{"formula": "tetragonal germania", "case": "(100)-oriented surface, film thickness 11.1 Å", "xc": "DFT-PBEsol", "average distance from each atom to its closest neighbor [angstrom]": 1.860, "vertical distance between the film's topmost and bottommost nuclei [angstrom]": 10.81, "minimum nearest-neighbour distance [angstrom]": 1.822}
{"formula": "PdSeS", "sg": "No. 29", "case": "(010)-oriented surface, film thickness 11.7 Å", "xc": "DFT-PBEsol", "average distance from each atom to its closest neighbor [angstrom]": 2.267, "vertical distance between the film's topmost and bottommost nuclei [angstrom]": 10.31, "minimum nearest-neighbour distance [angstrom]": 2.232}
{"formula": "Ni3Sn2Bi2", "sg": "No. 12", "case": "(001)-oriented surface, film thickness 10.5 Å", "xc": "DFT (r2SCAN)", "average distance from each atom to its closest neighbor [angstrom]": 2.571, "vertical distance between the film's topmost and bottommost nuclei [angstrom]": 8.309, "minimum nearest-neighbour distance [angstrom]": 2.519}
{"formula": "Sn2CGe", "sg": "No. 31", "case": "(100)-oriented surface, film thickness 5.8 Å", "xc": "DFT-PBEsol", "average distance from each atom to its closest neighbor [angstrom]": 2.289, "vertical distance between the film's topmost and bottommost nuclei [angstrom]": 5.191, "minimum nearest-neighbour distance [angstrom]": 2.107}
{"formula": "10H-PbI2", "sg": "P3m1", "case": "sheet, 1 layer", "xc": "r2SCAN+D3(BJ)", "average distance from each atom to its closest neighbor [angstrom]": 3.246, "vertical distance between the top and bottom atoms [angstrom]": 3.765, "lattice parameter a [angstrom]": 4.581}
{"formula": "Rh (rhodium metal)", "case": "slab cut parallel to the (111) plane, roughly 11 Å in thickness, outermost Rh sites occupied by Cu", "xc": "DFT-PBEsol", "average distance from each atom to its closest neighbor [angstrom]": 2.598, "vertical distance between the top and bottom atoms [angstrom]": 8.462, "nearest-neighbour separation between a substitutional atom and the host film [angstrom]": 2.584}
{"formula": "Ga4AlAs4Sb", "sg": "No. 8", "case": "(010)-oriented surface, film thickness 8.2 Å", "xc": "DFT-PBEsol", "average distance from each atom to its closest neighbor [angstrom]": 2.457, "vertical distance between the film's topmost and bottommost nuclei [angstrom]": 7.072, "minimum nearest-neighbour distance [angstrom]": 2.425}
{"formula": "LiBe2PbGe", "sg": "No. 129", "case": "(100)-oriented surface, film thickness 3.9 Å", "xc": "DFT-PBE", "average distance from each atom to its closest neighbor [angstrom]": 2.398, "vertical distance between the film's topmost and bottommost nuclei [angstrom]": 2.333, "minimum nearest-neighbour distance [angstrom]": 2.137}
{"formula": "orthorhombic platinum silicide", "case": "(010)-oriented surface, film thickness 5.5 Å", "xc": "DFT-PBE", "average distance from each atom to its closest neighbor [angstrom]": 2.403, "vertical distance between the film's topmost and bottommost nuclei [angstrom]": 3.516, "minimum nearest-neighbour distance [angstrom]": 2.389}
{"formula": "Ca2CuO3 (dicalcium cuprate)", "sg": "No. 71", "case": "(010)-oriented surface, film thickness 5.7 Å", "xc": "DFT-PBEsol", "average distance from each atom to its closest neighbor [angstrom]": 2.042, "vertical distance between the film's topmost and bottommost nuclei [angstrom]": 3.897, "minimum nearest-neighbour distance [angstrom]": 1.884}
{"formula": "YSc3In2N6", "sg": "No. 12", "case": "(100)-oriented surface, film thickness 4.9 Å", "xc": "DFT-PBEsol", "average distance from each atom to its closest neighbor [angstrom]": 2.180, "vertical distance between the film's topmost and bottommost nuclei [angstrom]": 3.551, "minimum nearest-neighbour distance [angstrom]": 2.098}
{"formula": "LiGaS2 (lithium gallium sulfide)", "sg": "No. 156", "case": "(11-20)-oriented surface, film thickness 7.6 Å", "xc": "DFT-PBEsol", "average distance from each atom to its closest neighbor [angstrom]": 2.252, "vertical distance between the film's topmost and bottommost nuclei [angstrom]": 6.622, "minimum nearest-neighbour distance [angstrom]": 2.141}
{"formula": "Sb2STe2", "sg": "No. 160", "case": "isolated sheet, 1L", "xc": "PBE+D3(BJ)", "average distance from each atom to its closest neighbor [angstrom]": 2.892, "vertical distance between the top and bottom atoms [angstrom]": 7.153, "lattice parameter a [angstrom]": 4.107}
{"formula": "MgMnGe", "case": "(001) film, about 13 Å thick, with Al for the outermost Mg", "xc": "DFT-PBEsol", "average distance from each atom to its closest neighbor [angstrom]": 2.564, "vertical distance between the top and bottom atoms [angstrom]": 9.999, "nearest-neighbour separation between a substitutional atom and the host film [angstrom]": 2.594}
{"formula": "Si3C2Ge", "sg": "P3m1", "case": "(11-20) surface, 4.9 Å film", "xc": "DFT-PBEsol", "average distance from each atom to its closest neighbor [angstrom]": 1.899, "vertical distance between the film's topmost and bottommost nuclei [angstrom]": 4.488, "minimum nearest-neighbour distance [angstrom]": 1.377}
{"formula": "In2O3 (indium(III) oxide)", "sg": "No. 60", "case": "(100)-oriented surface, film thickness 11.9 Å", "xc": "DFT-PBEsol", "average distance from each atom to its closest neighbor [angstrom]": 2.110, "vertical distance between the film's topmost and bottommost nuclei [angstrom]": 10.29, "minimum nearest-neighbour distance [angstrom]": 2.059}
{"formula": "TiWO5", "sg": "No. 31", "case": "(100)-oriented surface, film thickness 9.5 Å", "xc": "DFT-PBE", "average distance from each atom to its closest neighbor [angstrom]": 1.786, "vertical distance between the film's topmost and bottommost nuclei [angstrom]": 8.523, "minimum nearest-neighbour distance [angstrom]": 1.684}
{"formula": "NbC", "case": "(001) film, about 11 Å thick, with Ti for the outermost Nb", "xc": "DFT-PBE", "average distance from each atom to its closest neighbor [angstrom]": 2.151, "vertical distance between the top and bottom atoms [angstrom]": 8.860, "nearest-neighbour separation between a substitutional atom and the host film [angstrom]": 2.056}
{"formula": "PtTe", "sg": "R-3m", "case": "(10-11) surface, 13.5 Å film", "xc": "DFT-PBEsol", "average distance from each atom to its closest neighbor [angstrom]": 2.570, "vertical distance between the film's topmost and bottommost nuclei [angstrom]": 13.99, "minimum nearest-neighbour distance [angstrom]": 2.556}
{"formula": "bulk Janus 3R-MoSSe", "case": "isolated sheet, 3-layer slab", "xc": "PBE+D3(BJ)", "average distance from each atom to its closest neighbor [angstrom]": 2.446, "vertical distance between the top and bottom atoms [angstrom]": 15.58, "mean interlayer spacing ⟨d⟩ [angstrom]": 6.168}
{"formula": "NiCo2SiGe", "sg": "P3m1", "case": "(11-20) surface, 3.8 Å film", "xc": "DFT-PBEsol", "average distance from each atom to its closest neighbor [angstrom]": 2.307, "vertical distance between the film's topmost and bottommost nuclei [angstrom]": 2.310, "minimum nearest-neighbour distance [angstrom]": 2.276}
{"formula": "LaAuGe", "sg": "No. 186", "case": "(11-20)-oriented surface, film thickness 9.0 Å", "xc": "DFT-PBEsol", "average distance from each atom to its closest neighbor [angstrom]": 2.718, "vertical distance between the film's topmost and bottommost nuclei [angstrom]": 7.031, "minimum nearest-neighbour distance [angstrom]": 2.585}
{"formula": "ThCu2", "case": "(10-11) film, about 10 Å thick, with Al for the outermost Cu", "xc": "DFT-PBEsol", "average distance from each atom to its closest neighbor [angstrom]": 2.642, "vertical distance between the top and bottom atoms [angstrom]": 7.772, "nearest-neighbour separation between a substitutional atom and the host film [angstrom]": 2.479}
{"formula": "RuAl2", "sg": "No. 164", "case": "(10-10)-oriented surface, film thickness 9.9 Å", "xc": "DFT-PBEsol", "average distance from each atom to its closest neighbor [angstrom]": 2.494, "vertical distance between the film's topmost and bottommost nuclei [angstrom]": 8.804, "minimum nearest-neighbour distance [angstrom]": 2.459}